{"compound": "HfZrCTe", "space_group": "P-6m2", "method": "PET-OMAD-S (machine-learned potential)", "E_form [eV per atom]": -0.99}
{"compound": "SnSbSe3", "space_group": "R-3", "method": "SevenNet-0+D3(BJ) (machine-learned potential)", "remark": "doubtful: it relaxed to a cell whose proportions differ from the given one's by over 8%", "E_form [eV per atom]": -0.28}
{"compound": "LiCuAl2Se4", "space_group": "I-4", "method": "vdW-DF2", "E_form [eV per atom]": -1.00}
{"compound": "CaLaN4", "space_group": "C2", "method": "PET-OMAD-S (machine-learned potential)", "E_form [eV per atom]": -0.70}
{"compound": "PbZnSe2", "space_group": "I-42d", "method": "MS2", "remark": "doubtful: it includes the strain energy of another functional's geometry", "E_form [eV per atom]": -0.43}
{"compound": "Cu3CeBi2", "space_group": "P-3m1", "method": "LDA", "E_form [eV per atom]": -0.05}
{"compound": "SrCaSeTe", "space_group": "R3m", "method": "MS2", "remark": "doubtful: it includes the strain energy of another functional's geometry", "E_form [eV per atom]": -1.96}
{"compound": "KBrF2", "space_group": "R-3m", "method": "PET-MAD-S 1.6 (machine-learned potential)", "E_form [eV per atom]": -1.95}
{"compound": "TiTa2Al4", "space_group": "I4/mmm", "method": "r²SCAN+SOC", "E_form [eV per atom]": -0.27}
{"compound": "Pd2InCu3", "space_group": "P4/mmm", "method": "r²SCAN", "E_form [eV per atom]": -0.12}
{"compound": "Ag2NaInI4", "space_group": "P2/m", "method": "LDA", "remark": "doubtful: it includes the strain energy of another functional's geometry", "E_form [eV per atom]": -0.67}
{"compound": "W4Cu", "space_group": "I4/mmm", "method": "r²SCAN+SOC", "E_form [eV per atom]": 0.28}
{"compound": "Ti2CAs", "space_group": "R-3m", "method": "GGA-PBEsol", "E_form [eV per atom]": -0.89}
{"compound": "TiNiCuAl", "space_group": "P-6m2", "method": "HSE", "E_form [eV per atom]": -0.40}
{"compound": "Cs2V2Br5Cl", "space_group": "Amm2", "method": "PET-OMat-S (machine-learned potential)", "remark": "not the ground state", "E_form [eV per atom]": -1.45}
{"compound": "MgZn3Se4", "space_group": "Pm", "method": "PBEsol+D3(BJ)", "E_form [eV per atom]": -0.67}
{"compound": "Rb3Ag2AuCl6", "space_group": "C2/m", "method": "rev-vdW-DF2", "E_form [eV per atom]": -1.24}
{"compound": "AgIn5S4Se4", "space_group": "P-42m", "method": "LDA", "remark": "doubtful: it includes the strain energy of another functional's geometry", "E_form [eV per atom]": -0.49}
{"compound": "InGaAl4P6", "space_group": "P3m1", "method": "PBEsol+D3(BJ)", "remark": "doubtful: it includes the strain energy of another functional's geometry", "E_form [eV per atom]": -0.40}
{"compound": "Si4GePt3", "space_group": "R3", "method": "GGA-PBEsol", "E_form [eV per atom]": -0.22}
{"compound": "CsLuSeTe", "space_group": "R3m", "method": "r²SCAN", "E_form [eV per atom]": -1.75}
{"compound": "HgIn4Sb4S", "space_group": "R3m", "method": "r²SCAN", "E_form [eV per atom]": -0.24}
{"compound": "Cs3RbC4N4", "space_group": "Fmm2", "method": "r²SCAN", "E_form [eV per atom]": -0.41}
{"compound": "ScAuS2", "space_group": "P3m1", "method": "SOGGA", "remark": "doubtful: it includes the strain energy of another functional's geometry", "E_form [eV per atom]": -1.03}